FeAl(BO3)2 in R-3 by r2SCAN+U => root mean square atomic displacement (Fe, ∥ c, 298 K) 0.060 Å, Fe RMS displacement ⊥ c at 298 K 0.059 Å, root mean square atomic displacement (Al, ∥ c, 298 K) 0.060 Å, Al RMS displacement ⊥ c at 298 K 0.056 Å, root mean square atomic displacement (B, ∥ c, 298 K) 0.068 Å, B RMS displacement ⊥ c at 298 K 0.057 Å
MgS2Zn in Pna2_1 by r2SCAN => square root of the a-axis mean-square displacement of S at 298 K 0.098 Å, root mean square displacement (RMSD) of S along the crystallographic b axis at 298 K 0.098 Å, root mean square atomic displacement (S, ∥ c, 298 K) 0.100 Å
CsCoCl3·2H2O in Pcca by r2SCAN+U => square root of the a-axis mean-square displacement of O at 298 K 0.143 Å, root mean square displacement (RMSD) of O along the crystallographic b axis at 298 K 0.169 Å, root mean square atomic displacement (O, ∥ c, 298 K) 0.154 Å, square root of the a-axis mean-square displacement of H at 298 K 0.182 Å, root mean square displacement (RMSD) of H along the crystallographic b axis at 298 K 0.227 Å, root mean square atomic displacement (H, ∥ c, 298 K) 0.197 Å
LaAu in Pnma by r2SCAN => square root of the a-axis mean-square displacement of La at 298 K 0.106 Å, root mean square displacement (RMSD) of La along the crystallographic b axis at 298 K 0.104 Å, root mean square atomic displacement (La, ∥ c, 298 K) 0.107 Å, square root of the a-axis mean-square displacement of Au at 298 K 0.119 Å, root mean square displacement (RMSD) of Au along the crystallographic b axis at 298 K 0.103 Å, root mean square atomic displacement (Au, ∥ c, 298 K) 0.113 Å
GeO6SnTi in P-31c by r2SCAN => root mean square atomic displacement (O, ∥ c, 298 K) 0.068 Å, O RMS displacement ⊥ c at 298 K 0.065 Å
Bi2KNa2Rb3 in P3m1 by r2SCAN+rVV10 => root mean square atomic displacement (Rb, ∥ c, 298 K) 0.164 Å, Rb RMS displacement ⊥ c at 298 K 0.186 Å, root mean square atomic displacement (K, ∥ c, 298 K) 0.178 Å, K RMS displacement ⊥ c at 298 K 0.194 Å, root mean square atomic displacement (Na, ∥ c, 298 K) 0.217 Å, Na RMS displacement ⊥ c at 298 K 0.166 Å
BaMoO3 in C222_1 by r2SCAN+U => square root of the a-axis mean-square displacement of O at 298 K 0.096 Å, root mean square displacement (RMSD) of O along the crystallographic b axis at 298 K 0.098 Å, root mean square atomic displacement (O, ∥ c, 298 K) 0.093 Å
AtBa2HO in C2/m by r2SCAN+rVV10 => square root of the a-axis mean-square displacement of H at 298 K 0.179 Å, root mean square displacement (RMSD) of H along the crystallographic b axis at 298 K 0.165 Å, root mean square atomic displacement (H, ∥ c, 298 K) 0.196 Å, square root of the a-axis mean-square displacement of At at 298 K 0.161 Å, root mean square displacement (RMSD) of At along the crystallographic b axis at 298 K 0.134 Å, root mean square atomic displacement (At, ∥ c, 298 K) 0.155 Å
Si4Ti5 in P4_12_12 by r2SCAN => root mean square atomic displacement (Ti, ∥ c, 298 K) 0.064 Å, Ti RMS displacement ⊥ c at 298 K 0.063 Å, root mean square atomic displacement (Si, ∥ c, 298 K) 0.065 Å, Si RMS displacement ⊥ c at 298 K 0.067 Å
CaAl2O(BO3)2 in R-3c by r2SCAN => root mean square atomic displacement (Ca, ∥ c, 298 K) 0.089 Å, Ca RMS displacement ⊥ c at 298 K 0.088 Å, root mean square atomic displacement (Al, ∥ c, 298 K) 0.080 Å, Al RMS displacement ⊥ c at 298 K 0.075 Å, root mean square atomic displacement (B, ∥ c, 298 K) 0.093 Å, B RMS displacement ⊥ c at 298 K 0.074 Å
Ag3Ga2AlSe6 in I-4 by r2SCAN => root mean square atomic displacement (Se, ∥ c, 298 K) 0.134 Å, Se RMS displacement ⊥ c at 298 K 0.117 Å
Al4BaBi2O12 in I4/m by r2SCAN => root mean square atomic displacement (O, ∥ c, 298 K) 0.066 Å, O RMS displacement ⊥ c at 298 K 0.075 Å
SrTi4(PO4)6 in R-3 by r2SCAN => root mean square atomic displacement (O, ∥ c, 298 K) 0.104 Å, O RMS displacement ⊥ c at 298 K 0.103 Å
thoreaulite (O6SnTa2) by r2SCAN => square root of the a-axis mean-square displacement of Sn at 298 K 0.092 Å, root mean square displacement (RMSD) of Sn along the crystallographic b axis at 298 K 0.075 Å, root mean square atomic displacement (Sn, ∥ c, 298 K) 0.107 Å, square root of the a-axis mean-square displacement of Ta at 298 K 0.059 Å, root mean square displacement (RMSD) of Ta along the crystallographic b axis at 298 K 0.059 Å, root mean square atomic displacement (Ta, ∥ c, 298 K) 0.058 Å
AlNi2Tb2 in Immm by r2SCAN => square root of the a-axis mean-square displacement of Tb at 298 K 0.093 Å, root mean square displacement (RMSD) of Tb along the crystallographic b axis at 298 K 0.085 Å, root mean square atomic displacement (Tb, ∥ c, 298 K) 0.092 Å, square root of the a-axis mean-square displacement of Ni at 298 K 0.087 Å, root mean square displacement (RMSD) of Ni along the crystallographic b axis at 298 K 0.104 Å, root mean square atomic displacement (Ni, ∥ c, 298 K) 0.103 Å
Ag2Fr2Se4Zr in C222 by r2SCAN+rVV10 => square root of the a-axis mean-square displacement of Fr at 298 K 0.159 Å, root mean square displacement (RMSD) of Fr along the crystallographic b axis at 298 K 0.158 Å, root mean square atomic displacement (Fr, ∥ c, 298 K) 0.145 Å, square root of the a-axis mean-square displacement of Ag at 298 K 0.148 Å, root mean square displacement (RMSD) of Ag along the crystallographic b axis at 298 K 0.166 Å, root mean square atomic displacement (Ag, ∥ c, 298 K) 0.146 Å
GdO8RbW2 in C2/c by r2SCAN => square root of the a-axis mean-square displacement of W at 298 K 0.067 Å, root mean square displacement (RMSD) of W along the crystallographic b axis at 298 K 0.065 Å, root mean square atomic displacement (W, ∥ c, 298 K) 0.065 Å, square root of the a-axis mean-square displacement of O at 298 K 0.092 Å, root mean square displacement (RMSD) of O along the crystallographic b axis at 298 K 0.088 Å, root mean square atomic displacement (O, ∥ c, 298 K) 0.089 Å
Tl2Mn(H2P2O7)2·2H2O in P-1 by r2SCAN+U => square root of the a-axis mean-square displacement of H at 298 K 0.189 Å, root mean square displacement (RMSD) of H along the crystallographic b axis at 298 K 0.189 Å, root mean square atomic displacement (H, ∥ c, 298 K) 0.177 Å, square root of the a-axis mean-square displacement of P at 298 K 0.110 Å, root mean square displacement (RMSD) of P along the crystallographic b axis at 298 K 0.137 Å, root mean square atomic displacement (P, ∥ c, 298 K) 0.118 Å
BK3P2 in C2/c by r2SCAN+rVV10 => square root of the a-axis mean-square displacement of P at 298 K 0.143 Å, root mean square displacement (RMSD) of P along the crystallographic b axis at 298 K 0.170 Å, root mean square atomic displacement (P, ∥ c, 298 K) 0.139 Å
BiMg2Na3O6 in C2/m by r2SCAN => square root of the a-axis mean-square displacement of Na at 298 K 0.098 Å, root mean square displacement (RMSD) of Na along the crystallographic b axis at 298 K 0.097 Å, root mean square atomic displacement (Na, ∥ c, 298 K) 0.089 Å, square root of the a-axis mean-square displacement of Bi at 298 K 0.054 Å, root mean square displacement (RMSD) of Bi along the crystallographic b axis at 298 K 0.053 Å, root mean square atomic displacement (Bi, ∥ c, 298 K) 0.061 Å
trirubidium phosphate in Pnma by r2SCAN => square root of the a-axis mean-square displacement of O at 298 K 0.135 Å, root mean square displacement (RMSD) of O along the crystallographic b axis at 298 K 0.143 Å, root mean square atomic displacement (O, ∥ c, 298 K) 0.150 Å
K2NiS4V in Fddd by r2SCAN+rVV10 => square root of the a-axis mean-square displacement of V at 298 K 0.085 Å, root mean square displacement (RMSD) of V along the crystallographic b axis at 298 K 0.111 Å, root mean square atomic displacement (V, ∥ c, 298 K) 0.118 Å, square root of the a-axis mean-square displacement of S at 298 K 0.112 Å, root mean square displacement (RMSD) of S along the crystallographic b axis at 298 K 0.141 Å, root mean square atomic displacement (S, ∥ c, 298 K) 0.139 Å
Mg2Nb2NiO8 in C2/c by r2SCAN+U => square root of the a-axis mean-square displacement of Nb at 298 K 0.062 Å, root mean square displacement (RMSD) of Nb along the crystallographic b axis at 298 K 0.063 Å, root mean square atomic displacement (Nb, ∥ c, 298 K) 0.059 Å, square root of the a-axis mean-square displacement of O at 298 K 0.079 Å, root mean square displacement (RMSD) of O along the crystallographic b axis at 298 K 0.076 Å, root mean square atomic displacement (O, ∥ c, 298 K) 0.074 Å
CoScSi in Pnma by r2SCAN => square root of the a-axis mean-square displacement of Sc at 298 K 0.070 Å, root mean square displacement (RMSD) of Sc along the crystallographic b axis at 298 K 0.069 Å, root mean square atomic displacement (Sc, ∥ c, 298 K) 0.072 Å, square root of the a-axis mean-square displacement of Co at 298 K 0.066 Å, root mean square displacement (RMSD) of Co along the crystallographic b axis at 298 K 0.062 Å, root mean square atomic displacement (Co, ∥ c, 298 K) 0.066 Å
CuLaSSe in P2_1/c by r2SCAN => square root of the a-axis mean-square displacement of La at 298 K 0.095 Å, root mean square displacement (RMSD) of La along the crystallographic b axis at 298 K 0.080 Å, root mean square atomic displacement (La, ∥ c, 298 K) 0.088 Å, square root of the a-axis mean-square displacement of Cu at 298 K 0.112 Å, root mean square displacement (RMSD) of Cu along the crystallographic b axis at 298 K 0.138 Å, root mean square atomic displacement (Cu, ∥ c, 298 K) 0.124 Å
SrAlGeF in P4/nmm by r2SCAN => root mean square atomic displacement (F, ∥ c, 298 K) 0.111 Å, F RMS displacement ⊥ c at 298 K 0.100 Å
Y2Ru2Al in Immm by r2SCAN => square root of the a-axis mean-square displacement of Y at 298 K 0.095 Å, root mean square displacement (RMSD) of Y along the crystallographic b axis at 298 K 0.094 Å, root mean square atomic displacement (Y, ∥ c, 298 K) 0.085 Å, square root of the a-axis mean-square displacement of Ru at 298 K 0.092 Å, root mean square displacement (RMSD) of Ru along the crystallographic b axis at 298 K 0.094 Å, root mean square atomic displacement (Ru, ∥ c, 298 K) 0.106 Å
AlInSe2Te2Zn in P1 by r2SCAN+rVV10 => square root of the a-axis mean-square displacement of Zn at 298 K 0.123 Å, root mean square displacement (RMSD) of Zn along the crystallographic b axis at 298 K 0.122 Å, root mean square atomic displacement (Zn, ∥ c, 298 K) 0.123 Å, square root of the a-axis mean-square displacement of In at 298 K 0.121 Å, root mean square displacement (RMSD) of In along the crystallographic b axis at 298 K 0.119 Å, root mean square atomic displacement (In, ∥ c, 298 K) 0.111 Å
MnO8P2SrZn in P-1 by r2SCAN+U => square root of the a-axis mean-square displacement of Sr at 298 K 0.109 Å, root mean square displacement (RMSD) of Sr along the crystallographic b axis at 298 K 0.090 Å, root mean square atomic displacement (Sr, ∥ c, 298 K) 0.091 Å, square root of the a-axis mean-square displacement of Zn at 298 K 0.081 Å, root mean square displacement (RMSD) of Zn along the crystallographic b axis at 298 K 0.110 Å, root mean square atomic displacement (Zn, ∥ c, 298 K) 0.099 Å
MnNiO6Te in P4_2nm by r2SCAN+U => root mean square atomic displacement (Ni, ∥ c, 298 K) 0.052 Å, Ni RMS displacement ⊥ c at 298 K 0.061 Å, root mean square atomic displacement (Mn, ∥ c, 298 K) 0.048 Å, Mn RMS displacement ⊥ c at 298 K 0.053 Å, root mean square atomic displacement (Te, ∥ c, 298 K) 0.045 Å, Te RMS displacement ⊥ c at 298 K 0.049 Å
RbSm2CuSe4 in Cmcm by r2SCAN+rVV10 => square root of the a-axis mean-square displacement of Cu at 298 K 0.129 Å, root mean square displacement (RMSD) of Cu along the crystallographic b axis at 298 K 0.122 Å, root mean square atomic displacement (Cu, ∥ c, 298 K) 0.114 Å, square root of the a-axis mean-square displacement of Se at 298 K 0.090 Å, root mean square displacement (RMSD) of Se along the crystallographic b axis at 298 K 0.100 Å, root mean square atomic displacement (Se, ∥ c, 298 K) 0.106 Å
SnTi2 in P6_3/mmc by r2SCAN => root mean square atomic displacement (Ti, ∥ c, 298 K) 0.080 Å, Ti RMS displacement ⊥ c at 298 K 0.075 Å, root mean square atomic displacement (Sn, ∥ c, 298 K) 0.074 Å, Sn RMS displacement ⊥ c at 298 K 0.073 Å